1. amorphous InGaZnO4 of low density (5.24 g/cm³), Ga atom (bonded to 4 O at 1.81 to 1.90 Å), defect-free, quenched sample 5: LAK on r²SCAN geometries (remark: such values missed their lab check; a learned potential made the glass) nuclear quadrupole coupling constant C_Q of ⁷¹Ga -21.7 MHz
2. amorphous Ga2O3, Ga atom (bonded to 6 O; 4.00 Å from the defect) at an O vacancy (charge 0; the missing O was bonded to 3 Ga; nearest metals Ga at 1.4 Å, Ga at 1.5 Å, Ga at 2.3 Å, Ga at 3.2 Å and Ga at 3.6 Å): r2SCAN (remark: such values missed their lab check; a learned potential made the glass) nuclear quadrupole coupling constant C_Q of ⁷¹Ga -17.9 MHz, EFG asymmetry parameter η 0.31
3. In-Ga-Zn oxide (amorphous, 1:3:6 metal atomic ratio), Ga atom (bonded to 4 O at 1.80 to 1.89 Å) (the higher in coupling of 2 such), pristine, quenched model 2: HSE06 on r²SCAN geometries (remark: such values missed their lab check; a learned potential made the glass) nuclear quadrupole coupling constant C_Q of ⁷¹Ga 23.6 MHz